{"formula": "tetragonal MnFe2Ni2", "sg": "P4/mmm, tetragonal", "xc": "DFT-PBEsol", "remark": "doubtful: it relaxed to a cell whose proportions differ from the given one's by over 8%", "V/N [Å³ per atom]": 11}
{"formula": "cubic NbCoGe", "sg": "F-43m, cubic", "xc": "DFT-PBEsol", "polycrystalline longitudinal sound velocity [km/s]": 6.391, "S-wave velocity of the polycrystalline material [km/s]": 3.566, "θD from elastic constants [K]": 479.8}
{"formula": "tetragonal LaYCu2", "sg": "P4/mmm, tetragonal", "xc": "WC", "DOS near EF (about ±0.4 eV) [states/eV per atom]": 0.876}
{"formula": "trigonal TiNiAl2(11-20) surface", "sg": "P3m1, trigonal", "case": "d_slab = 8.4 Å", "xc": "DFT-r2SCAN", "DOS near EF (about ±0.2 eV) [states/eV per atom]": 0.720}
{"formula": "tetragonal NbAu4(110) surface", "sg": "I4/m, tetragonal", "case": "d_slab = 4.5 Å", "xc": "MACE-MPA-0 (machine-learned potential)", "surface formation energy [J/m²]": 1.0}
{"formula": "antiperovskite MgCo3C", "case": "Li atom occupying a Mg lattice site, on 1 of 8 sublattice sites", "xc": "rev-vdW-DF2", "remark": "doubtful", "net spin magnetisation per cell [μB]": 9.184}
{"formula": "orthorhombic LaVO3(100) surface", "case": "d_slab = 5.5 Å", "xc": "EV93", "remark": "not the ground state", "total magnetic moment per atom [μ_B/atom]": 0.4}
{"formula": "rhombohedral KYIn2I6", "sg": "R3, rhombohedral", "case": "neutral In-site vacancy (site 2 of 2), 30-atom supercell", "xc": "DSH", "computed largest energy gap near the Fermi level [eV]": 2.296, "computed occupied-unoccupied gap [eV]": 1.538, "net spin magnetisation per cell [μB]": 1, "largest on-site spin moment [μB]": 0.373}